Calculated properties

Compound, Space group, Theory, Resistivity ρ at 300 K [μΩ cm]
HfWVC2, R3m, PBEsol, 20.3